Simulation summary

Task: estimate the DD-PBE0 on HSE06 geometries result for Y on Zr's site next to interstitial H in HfZrO4 (Pc) (polar orthorhombic phase, Hf and Zr in alternate (001) planes, charge -1, spin 1/2, about C1 symmetry, nucleus: Zr with 7 O at 2.11 to 2.28 Å and 1 H at 2.50 Å, with the most spin) (remark: hardly checked against measurements for such a metal; this charge is never the stable one; the orbital term is left out, and may be large; the isotropic part lacks core polarization).
Answer: axial ⁹¹Zr hyperfine coupling b (A∥ = a + 2b) -18.2 MHz

Task: estimate the PBEsol on HSE06 geometries result for an iridium-on-zirconium substitution (Ir_Zr) in baddeleyite (ZrO₂) (charge +1, spin 1, about C1 symmetry, nucleus: Zr with 7 O at 2.04 to 2.27 Å, 3.21 Å from the atom with the most spin) (remark: hardly checked against measurements for such a metal; the ground state is unsure; the isotropic part lacks core polarization).
Answer: axial ⁹¹Zr hyperfine coupling b (A∥ = a + 2b) -1.71 MHz